* ZrNi7 in P-6m2: PBEsol+SOC net magnetic moment μ 0.14 μ_B/atom
* CrPTe$_{3}$ in C2/m, #12, -2% biaxial strain in the (001) plane: LDA net magnetic moment μ 0.55 μ_B/atom
* Mn$_{2}$FePtNi$_{8}$ in Cm, #8, -1.6% biaxial strain in the (100) plane: HISS net magnetic moment μ 1.43 μ_B/atom
* C$_{16}$Co$_{2}$F$_{24}$Se$_{8}$ in P-1, #2: r2SCAN+rVV10 net magnetic moment μ 0.04 μ_B/atom